Simulation summary

rev-vdW-DF2 gives a layer of OH adsorbed on the silicon-terminated (10-11) face of hexagonal-phase MoSi2 (in-plane cell area 1.07 nm²) (remark: the surface itself rearranges; a forced packing, past saturation) a work function Φ at 17.8 nm⁻² of 3.46 eV and a mean net charge per adsorbate from Bader analysis, coverage 17.8 per nm² of -0.80 e. DD-PBE0 on HSE06 geometries predicts that the vacancy–phosphorus complex (V_Si–P_Ge) in zinc-blende SiGe in F-43m (an ordered alloy, charge -1, spin 1, about C3v symmetry, nucleus: Ge with 4 Si at 2.40 to 2.41 Å, 4.09 Å from the atom with the most spin, mean of 3 alike) (remark: the ground state is unsure; the isotropic part lacks core polarization) has an a_iso(⁷³Ge) of -3.95 MHz and a ⁷³Ge dipolar hyperfine constant T (A∥ = a_iso + 2T) of -0.76 MHz. r2SCAN+SOC + Boltzmann transport with a constant relaxation time predicts that hexagonal ScAuGe in P6_3mc (crystal structure from r2SCAN) (remark: the same calculation in r2SCAN missed its lab check on Hall coefficients for a constant mean free path; its Fermi surface is small, so slight doping could change this greatly; a component's sign depends on the scattering that is assumed) has an ordinary Hall coefficient for B ∥ a and ωcτ ≪ 1 at 295 K (RH < 0 for electrons) of 202 ×10⁻¹⁰ m³/C, an ordinary weak-field Hall coefficient at 295 K with the field along the c axis (negative for electron-like carriers) of 320 ×10⁻¹⁰ m³/C and an ordinary Hall coefficient R0 in the weak-field limit at 295 K, averaged over directions (negative for electron-like carriers) of 241 ×10⁻¹⁰ m³/C. DFT-r2SCAN predicts that an O atom (bonded to 1 In, 1 Ga and 3 Zn; 3.21 Å from the defect) at an O vacancy holding two H (charge +2; as one H on metal and a hydroxyl; the missing O was bonded to 1 Ga and 3 Zn; nearest metals Zn at 1.8 Å, Zn at 1.9 Å, Zn at 2.7 Å, Ga at 3.1 Å and In at 3.4 Å) in amorphous InGaZnO4 (remark: not checked against measurements; a learned potential made the glass; without the cell's charged background, about 0.2 eV higher per unit of positive charge; with the core hole its sign may differ) has an initial-state ΔBE(O 1s) vs. the O mean in the defect-free film of 0.44 eV and an initial-state contribution to the O 1s binding energy shift, referenced to the same atom with no defect present of 0.22 eV. r2SCAN+rVV10 predicts that a surface O atom (bonded to 3 Hf; 3.9 Å below the adsorbate-free surface's top heavy atom) beside intact adsorbed TaCl5 on amorphous HfO2 surface at a coverage of 6.7 OH per nm² (adsorbed at an areal density of 0.84/nm²) (remark: one small patch, and a learned potential made the glass; a bond of the surface opens) has a min. O-Hf bond distance of 2.00 angstrom and a maximum O–Hf bond length of 2.17 angstrom. rev-vdW-DF2 gives cyclo[C(CHC)CCCHCHCH]* on Ru(0001) an adsorbate net charge from Bader charge analysis of -1.01 e, a change in work function due to adsorption of one adsorbate per 1.02 nm² of -0.67 eV and a highest harmonic wavenumber of the adsorbate of 3087 cm^-1. r2SCAN+rVV10 gives the band of the Si-O stretch of OH bonded to Si (mixed with the bend of OH bonded to Si; motion of the slab's own bonds; 2 modes per cell) at the reacting site before the step Mo(CO)6 → Mo(CO)5* + CO on α-cristobalite SiO2(101) with a single-silanol density of 4.9 nm⁻² (in-plane cell area of 1.6 nm²) (remark: such values missed their lab check in r2SCAN+rVV10) an intensity-weighted mean harmonic frequency of 908 cm^-1. HSE06 on r2SCAN geometries (VASP) predicts that B substituting for Si at the (111) coherent twin boundary in cubic Si (silicon) in Fd-3m (defect charge of -1) (remark: not checked against measurements) has an E_seg at the site nearest the fault plane, negative for binding of 0.044 eV and a minimum segregation energy among sites near the fault, negative if attractive of -0.003 eV. r2SCAN-D4//ωB97X-D3(BJ) predicts that the gas-phase dissociation RhOBr → RhBr + O (remark: not checked against measurements) has a bond cleavage energy at 0 K of 4.28 eV. transition-state theory on optB88-vdW//r2SCAN+rVV10 predicts that the reaction [C2H3O2]* + Hf(MeCp)2Me(OMe) → Me* + [C2H3O2]Hf(MeCp)2(OMe)* (Hf(MeCp)2Me(OMe) = methoxo(methyl)bis(methylcyclopentadienyl)hafnium) at a full inhibitor layer of acetic acid (bound by AcOH → C2H3O2* + ½ H2; 6.7 per nm²), less one molecule per cell, on bare (111) face of copper (1.48 nm² supercell, gas pressure 10 Pa) (remark: not checked against measurements; an unconfirmed saddle; with estimated vibrations) has an Arrhenius activation energy Ea with the adsorbed state as initial state, T = 250 °C of 1.26 eV, a log10(k/s⁻¹) from the adsorbed state at 250 °C of -0.5, a log10(k_rev/s⁻¹) at 250 °C of -3.3 and a log10 of the reaction probability per surface collision at 250 °C of -11.8. HSE06 on r2SCAN geometries gives an O atom (bonded to 1 In and 2 Zn; 3.11 Å from the defect) at interstitial H (charge -1; as a hydroxyl; nearest metals Zn at 2.2 Å, Zn at 2.3 Å, In at 2.5 Å, Zn at 2.7 Å and Zn at 2.9 Å) in a-In–Ga–Zn–O with cation ratio In:Ga:Zn = 1:1:4 (remark: such values missed their lab check; a learned potential made the glass; metals trap two of the electrons, and in HSE06 such forms are almost never as stable as charge +1; includes a lasting rearrangement of the glass) a NQCC C_Q for ¹⁷O of 3.93 MHz. CCSD(T)//ωB97X-D3(BJ) gives the reaction CFBr2I(g) + e⁻ → CFBr2(g) + I⁻(g) (remark: not checked against measurements) a 0 K thermochemical limit for the reaction of -1.09 eV. r2SCAN+rVV10 predicts that the reaction Mo(CO)6 → Mo(CO)5* + CO* at a full inhibitor layer of 1,3-dimethylimidazol-2-ylidene (bound by IMe → C5H7N2* + ½ H2; 3.4 per nm²) on bare (110) face of tungsten (A = 1.48 nm² per cell) (remark: other bonds change too) has a Mo–C distance between the reacting atoms in the transition state of 2.18 angstrom, a Mo–W distance between the reacting atoms in the transition state of 4.46 angstrom and a C–W distance between the reacting atoms in the transition state of 3.08 angstrom. CCSD(T)//ωB97X-D3(BJ) gives the gas-phase dissociative electron attachment e⁻ + MeCHO → CH3CO⁻ + H (parent molecule: acetaldehyde) (remark: not checked against measurements) a 0 K thermochemical limit for the reaction of 3.34 eV. rev-vdW-DF2//r2SCAN+rVV10 predicts that the reaction SiH3(g) + H* → SiH4(g) (abstraction by a radical) at a surface Si atom at a step's edge on vicinal 4H-SiC(000-1) surface with bilayer steps and H termination (A = 2.62 nm² per surface cell) (remark: not checked against measurements) has a binding energy before reaction (negative if bound) of -0.24 eV, an overall reaction energy, from separated reactants to separated products of -0.14 eV, a reaction energy from separated reactants to adsorbed products, before desorption of -0.35 eV and a ΔE_des of the gaseous product of 0.21 eV. RPBE//rev-vdW-DF2 predicts that CCCCC* dissociation into CCCC* and C* on Mo(321) (remark: not checked against measurements) has a reaction energy at infinite separation of the adsorbed species of 0.03 eV. r2SCAN+rVV10 gives the etch step (*Ge)3GeF + HCl(g) → (*Ge)2GeClF + *GeH (HCl breaking the Ge-Ge back bond) on Ge(111) surface with each topmost Ge atom bonded to one H atom (simulation cell of 1.25 nm²) (remark: not checked against measurements) a binding energy of the reactant to the surface (negative if bound) of -0.32 eV and an energy of the product state with respect to the non-interacting reactants of 0.12 eV. ωB97M-V//ωB97X-D3(BJ) predicts that the reaction C6F14(g) + e⁻ → CF3CF2CF2CF2CF2CF2(g) + F⁻(g) (parent molecule: perfluorohexane) (remark: not checked against measurements) has a 0 K thermochemical limit for the reaction of 1.98 eV. harmonic transition-state theory on optB88-vdW//rev-vdW-DF2 gives AlCl2I(a) → AlClI(a) + Cl(a) on the Al-terminated (110) face of Al3Ti (remark: the same calculation in rev-vdW-DF2 missed its lab check on barriers) a log10(k1/s⁻¹), forward step, T = 200 °C of 10.5, a log10(k1/s⁻¹), forward step, T = 300 °C of 10.9, a log10(k1/s⁻¹), forward step, T = 400 °C of 11.2, a log10 of the reverse rate coefficient in s⁻¹ per surface site at 300 °C, for unit coverages of the reacting species of 11.9 and a log10 of the reactive sticking probability at 300 °C of 0.0. transition-state theory on optB88-vdW//r2SCAN+rVV10 predicts that the reaction N-H* + MoO2Cl2 → N-MoO2Cl* + HCl at a full inhibitor layer of 1,2,4-triazole (bound by triazole + NH2* → C2H2N3* + NH3; 3.4 per nm²) on amorphous Si3N4 with 4.3 NH2 and 4.3 NH per nm² (1.16 nm² cell, gas at 10 Pa) (remark: not checked against measurements; its edge-sharing tetrahedra may be unusually reactive; one patch of a glass that a learned potential made; the slab has a lower form; with estimated vibrations) has an Arrhenius activation energy Ea with the adsorbed state as initial state, T = 400 °C of 1.74 eV, a log10(k/s⁻¹) from the adsorbed state at 400 °C of 0.2 and a log10 of the reaction probability per surface collision at 400 °C of -8.0. ωB97X-D3(BJ) predicts that gaseous SnMe3Br⁻ (doublet, anion of: bromotrimethyltin) has a shortest central atom–ligand distance d(Sn–C) of 2.170 angstrom, a maximum Sn–C distance (central atom to ligand) of 2.237 angstrom, a Sn–Br separation of 2.892 angstrom, a smallest Br–Sn–C valence angle of 92 degrees, a θ_max(Br–Sn–C) of 162 degrees and a minimum C-Sn-C angle of 99 degrees. transition-state theory on rev-vdW-DF2//r2SCAN+rVV10 gives the reaction Ru(tmm)(CO)3 → Ru(tmm)(CO)2* + CO (Ru(tmm)(CO)3 = tricarbonyl(trimethylenemethane)ruthenium) at a full inhibitor layer of 3-hexyne (bound by hexyne + H* → C6H11*; 2.7 per nm²) on amorphous TiO2 with 4.1 OH per nm² (1.46 nm² cell, gas at 10 Pa) (remark: not checked against measurements; no saddle was found; one patch of a glass that a learned potential made; the products lie above the transition state; with estimated vibrations) a log10 of the reaction probability per surface collision at 250 °C of -24.6. ωB97M-V//r2SCAN+rVV10 predicts that the reaction [C4H10O3P]H* + HfCl4 → [C4H10O3P]HfCl3* + HCl at a full inhibitor layer of butylphosphonic acid (bound by BuPO3H2 + OH* → PC4H10O3* + H2O; 4.5 per nm²) on hydroxylated monoclinic ZrO2(-111), with 4.5 bridging OH per nm² (1.33 nm² cell) (remark: not checked against measurements; an unconfirmed saddle; the reference layer relaxed to a lower form) has a TS energy relative to separated reactants of 0.06 eV and an activation energy Ea referenced to the adsorbed state of 1.65 eV. r2SCAN+rVV10 gives wurtzite GaN with Lu on 8.33% of the cation sites ((0001) film at +3% biaxial strain, one quasi-random Ga44Lu4N48 cell, lowest unconstrained path found for polarization reversal in 48 formula units) a V/N_cation at the transition state of 24.56 Å³, a c/a ratio at the transition state of 1.553 and a theoretical band gap Eg (at the transition state) of 1.81 eV.